Computed values

Compound	Symmetry	Method	ΔE_f [eV per atom]
tetragonal NbCo3Al2	P4/mmm	GGA-PBEsol	-0.46